CoTi6S2 (#157), V_Ti× center (12-fold site), 27-atom cell, from the pure elements | HSE (remark: doubtful: it includes the strain energy of another functional's geometry) | E_form: 2.44 eV
Al2Ga3ScN6 (#115), V_Al× center, 48-atom cell, from the pure elements | HSE (remark: doubtful: it includes the strain energy of another functional's geometry) | E_form: 9.01 eV
CuTaGe2 (#129), V_Ge× center (next to 4 Cu and 4 Ta), 32-atom cell, from the pure elements | GGA-PBEsol | E_form: 1.89 eV
BiCuBaTe3 (#2), Cu_Bi× center, 36-atom cell, from the pure elements | GGA-PBEsol | E_form: 1.33 eV
InScN2 (#15), Sc_In× center, 32-atom cell, from the pure elements | r²SCAN+D3(BJ)-ATM | E_form: -4.57 eV
Hf3Zr3In (P63/m), neutral Hf-on-In antisite, 28-atom cell, from the pure elements | SevenNet-l3i5 (machine-learned potential) | E_form: 0.54 eV
Pt2SnTiSe8 (#12), Sn_i× center, 24-atom cell, from the pure elements | r²SCAN (remark: doubtful: it includes the strain energy of another functional's geometry) | E_form: 1.06 eV
NiPd9Fe2 (#123), V_Ni× center, 48-atom cell, from the pure elements | GGA-PBEsol | E_form: 1.13 eV